Computed values

NbVCrRu (space group P4mm)
functional: r2SCAN
distance between the nearest vanadium and chromium atoms: 2.55 Å
distance between the nearest vanadium and ruthenium atoms: 2.63 Å
distance between the nearest niobium and chromium atoms: 2.65 Å

SiTe (space group Cm)
functional: r2SCAN+rVV10
enthalpy of formation: 0.0 eV per atom

Ca2PdCuAl4 (space group Amm2)
functional: r2SCAN
elastic tensor component C11: 124 GPa
elastic tensor component C12: 57.1 GPa
elastic tensor component C13: 22.7 GPa
elastic tensor component C22: 146 GPa
elastic tensor component C23: 39.1 GPa
elastic tensor component C33: 75.7 GPa

C17H15ClN2O5 (space group P-1)
functional: HSE06
theoretical band gap: 2.8 eV

Sn₂Ti₄CN (space group P3̄m1)
functional: r2SCAN
volume-normalized absorption cross section of a small nanosphere in water (400–700 nm): 15 μm²/μm³
volume-normalized absorption cross section of a small nanosphere in water (700–1350 nm): 6.6 μm²/μm³

HgNb2Te4 (space group P3m1)
functional: r2SCAN+rVV10
theoretical band gap: 0.0 eV

Zr₄SiC₂ (space group Cmcm)
functional: r2SCAN
Zr 4d contribution to N(EF) in states per eV per Zr atom: 0.60
Si 3p contribution to N(EF) in states per eV per Si atom: 0.21
C 2p contribution to N(EF) in states per eV per C atom: 0.12

Zr₂InN (zirconium indium nitride) (space group R3̄m)
functional: r2SCAN
per-atom electron population of the occupied N(2p) states: 4.0
centroid of the occupied N 2p PDOS (EF = 0): -5.43 eV

TlPuCl₄ (thallium plutonium chloride) (space group C2/c)
functional: r2SCAN+rVV10
density of states effective mass for electrons: 11 m_e
effective conduction band density of states (300 K): 9.6e+20 per cm³
splitting between the lowest CB and the next like-spin CB: 0.00 eV
spin splitting between the conduction band edges: 1.59 eV
density of states effective mass of holes: 25 m_e
effective density of states at the valence band edge at 300 K: 3.2e+21 per cm³

La-Ni-Pd-Sn compound La₂Ni₃PdSn₄ (space group P4̄m2)
functional: r2SCAN
volume-normalized absorption cross section of a small nanosphere in water (400–700 nm): 20 μm²/μm³
volume-normalized absorption cross section of a small nanosphere in water (700–1350 nm): 8.0 μm²/μm³

Pr4O4Se3 (space group Amm2)
functional: r2SCAN
Bader partial charge averaged over Pr sites: 2.11 e
Bader partial charge averaged over O sites: -1.40 e
Bader partial charge averaged over Se sites: -0.94 e

TlDy₂CuS₄ (thallium dysprosium copper sulfide) (space group Cmcm)
functional: r2SCAN
remark: 4f levels left out
theoretical band gap: 1.1 eV

Ba₂Pd₆SnSb (barium palladium tin antimonide) (space group C2/m)
functional: r2SCAN
imaginary dielectric function ε2 (interband only) at 3 eV: 8.9
imaginary dielectric function ε2 (interband only) at 5 eV: 4.4

Rb2ZnSnSe4 (space group I-42m)
functional: r2SCAN+rVV10
mean Bader atomic volume of rubidium: 25.2 Å3
mean Bader atomic volume of zinc: 15.1 Å3
mean Bader atomic volume of tin: 20.5 Å3
mean Bader atomic volume of selenium: 35.8 Å3

LuGeO₃Cl (space group C2/m)
functional: r2SCAN
conduction-band effective mass at 9° from the a axis: 0.43 m_e
electron m* (∥ b): 0.47 m_e
me* at 9° from the ab-plane normal: 0.70 m_e

CuNiSe₂ (copper nickel selenide) (space group Pc)
functional: HSE06
theoretical band gap: 0.0 eV